Computed values

Crystal	Case	Method	Remark	Solute contribution to the specific grain boundary resistance [fΩ m²]	RA product [fΩ m²]	Mean electron reflectivity [%]	Landauer conductance divided by cross-sectional area [×10¹⁵ S/m²]
Ti impurity in the coherent twin boundary (Σ3 [1-10](111) symmetric tilt) of FCC Ir	substitutional (Ir replaced), solute loading 5.21 atoms per nm²	PBEsol + Landauer transport	the same calculation in r2SCAN missed its lab check on pure metals' clean boundaries; may not be converged	0.263	0.360	40.8	1.134
[1-10]-axis Σ11 (113) symmetric tilt CSL boundary with oxygen solute atoms in body-centred cubic molybdenum	interstitial impurity, 3.04 impurity atoms per nm²	r2SCAN + Landauer transport	this method missed its lab check on pure metals' clean boundaries; may not be converged	0.22	1.08	56.8	0.5273
Mo at the (20-21)[1-210] symmetric tilt grain boundary in hcp Ru	substitutional (Ru replaced), solute loading 4.18 atoms per nm²	LAK + Landauer transport	the same calculation in r2SCAN missed its lab check on pure metals' clean boundaries; may not be converged	0.096	0.562	45.8	0.8144
S substituting for Ni at the Σ3 (112)[1-10] symmetric tilt grain boundary in CsCl-type NiAl	1.24 solute atoms per nm²	PBEsol + Landauer transport	the same calculation in r2SCAN missed its lab check on pure metals' clean boundaries; may not be converged	0.241	0.522	35.4	0.6787
C at the asymmetric grain boundary (Σ75, 52.2°, (3 -4 0)/(2 -11 10)) in face-centered cubic Cu	lowest arrangement found, 4.17 solute atoms per nm²	PBEsol + Landauer transport	the same calculation in r2SCAN missed its lab check on pure metals' clean boundaries; the solute changed the boundary's structure; a lower structure may exist	0.27	0.465	35.2	0.7574
S substituting for Sc at the Σ11 (113)[1-10] symmetric tilt grain boundary in L12 Al3Sc	solute coverage 1.81 atoms/nm²	r2SCAN + Landauer transport	this method missed its lab check on pure metals' clean boundaries; may not be converged	0.21	1.94	52.7	0.2711
Cl replacing Ti at the (011) twin boundary of C54-type TiSi2	3.53 solute atoms per nm², with a the shortest axis and c the longest	PBEsol + Landauer transport	the same calculation in r2SCAN missed its lab check on pure metals' clean boundaries; may not be converged	1.01	1.80	52.3	0.2912
Mn-on-Ru substitutional defect at a CsCl-type RuAl Σ5 (310)[001] symmetric tilt CSL boundary	solute coverage 3.55 atoms/nm²	LDA + Landauer transport	the same calculation in r2SCAN missed its lab check on pure metals' clean boundaries; what a magnetic solute adds depends strongly on the functional; may not be converged	-0.040	2.18	74.1	0.3402
Zn at the Σ11 (113)[1-10] symmetric tilt grain boundary in fcc Rh	substituting for Rh, 2.78 solute atoms per nm²	r2SCAN + Landauer transport	this method missed its lab check on pure metals' clean boundaries; may not be converged	0.122	0.316	42.7	1.353